Simulation summary

InGaN2 (space group P3m1), -1% uniaxial strain along [11-20]; PBEsol+D3(BJ); cell volume per atom: 13.3 Å3/atom
Co2Pt5NiSi8 (space group Cm); MACE-MPA-0 (machine-learned potential); cell volume per atom: 14.0 Å3/atom